Formula  Case  Method  Remark  Energy of the transition state relative to the gas-phase reactant [eV]
CH3CH2OH* → CH3CHOH* + H* on Ru(0001) precovered with 1.3 cod nm⁻²  1.59 nm² cell, cod: 1,5-cyclooctadiene  rev-vdW-DF2  this method missed its lab check on clean surfaces' barriers; any barrier to entering the layer is left out  0.08